First-principles data

r2SCAN+rVV10 predicts that AuBiS2 (P3_121) has a shear modulus of 15 GPa and a Young's modulus of 38 GPa.

DFT-r2SCAN predicts that Ni6As7 (P-6m2) has a shear modulus of 48 GPa and a Young's modulus of 128 GPa.

r2SCAN+rVV10 gives Sn4Lu4BaSe (Pmmn) a shear modulus of 30 GPa and a Young's modulus of 79 GPa.

DFT-r2SCAN predicts that Al4ZnAs4Te (Cmc2_1) has a shear modulus of 39 GPa and a Young's modulus of 98 GPa.

r2SCAN+U gives Mn3P2O8 (P2_1/c) a shear modulus of 36 GPa and a Young's modulus of 96 GPa.

DFT-r2SCAN predicts that ordered Sr0.5Ca0.5O (R-3m) has a shear modulus of 68 GPa and a Young's modulus of 167 GPa.

DFT-r2SCAN gives Mg6B14O30S (R3) a shear modulus of 86 GPa and a Young's modulus of 211 GPa.

DFT-r2SCAN predicts that TiHf2O6 (P2_1/c) has a shear modulus of 72 GPa and a Young's modulus of 188 GPa.

DFT-r2SCAN gives NiP4 (P21/c) a shear modulus of 59 GPa and a Young's modulus of 149 GPa.

r2SCAN+U gives Pt3NiCdO8 (R-3m) a shear modulus of 55 GPa and a Young's modulus of 142 GPa.

DFT-r2SCAN gives Zn3Be12Cu8Ti2Sc4 (I4/mmm) a shear modulus of 90 GPa and a Young's modulus of 217 GPa.

r2SCAN+rVV10 predicts that SrCaTeSe (R3m) has a shear modulus of 29 GPa and a Young's modulus of 71 GPa.